compound  space group  system  method  remark  result
TaW₃NiSi₇  Pmm2, no. 25  -  DFT-LDA  -  average DOS within approximately ±0.4 eV of the Fermi level 0.513 states/eV per atom
ReWS₂Se₂  Pm, no. 6  -  rev-vdW-DF2  -  average DOS within approximately ±0.4 eV of the Fermi level 0.171 states/eV per atom
ordered Ag₄Al₁.₅Ga₁.₅  Pm, no. 6  42% unlike-species pairs, Pm ordering  r²SCAN+D4+SOC  -  average DOS within approximately ±0.4 eV of the Fermi level 0.270 states/eV per atom
NbPt₃S₈  P3̄m1, no. 164  ε_biax = +3.6% in the (0001) plane  DFT-LDA  -  average DOS within approximately ±0.4 eV of the Fermi level 0.274 states/eV per atom
Y6IrTeSe  P-62c  -  DFT (PBEsol)  -  average DOS within approximately ±0.4 eV of the Fermi level 0.975 states/eV per atom
LiScPdGe  P4/nmm, no. 129  -  DFT-LDA  doubtful  average DOS within approximately ±0.4 eV of the Fermi level 0.482 states/eV per atom
Co12Ag3Pd  P-6m2  -  DFT-LDA  -  average DOS within approximately ±0.4 eV of the Fermi level 1.069 states/eV per atom; spin polarisation of the electronic states near the Fermi level -46.95 %; largest local magnetic moment (spin contribution) 1.570 μ_B
Sn₅Te₇  P3̄m1, no. 164  -  r2SCAN meta-GGA  -  average DOS within approximately ±0.4 eV of the Fermi level 0.491 states/eV per atom